First-principles data

compound & symmetry & case & functional & tensile surface stress averaged over directions [N/m] \\
\hline
Ta-Mo-Mn compound Ta$_{6}$Mo$_{5}$Mn & No. 71 & (001) face, top layer Ta$_{2}$Mo$_{2}$, then Ta$_{2}$MoMn & r²SCAN & 3.9 \\